| formula | symmetry | system | method | remark | isotropic hyperfine parameter a for zirconium-91 [MHz] |
|---|---|---|---|---|---|
| monoclinic ZrO2 | P2_1/c | Ir atom occupying a Zr lattice site, charge -2, spin 1/2, about C1 symmetry, nucleus: Zr with 7 O at 2.03 to 2.29 Å, 3.81 Å from the atom with the most spin | r2SCAN on HSE06 geometries | hardly checked against measurements for such a metal; this charge is never the stable one; the isotropic part is numerically unsure by about 3 MHz; the isotropic part lacks core polarization; in a test radical the isotropic part was over 25% off the all-electron value | 4.24 |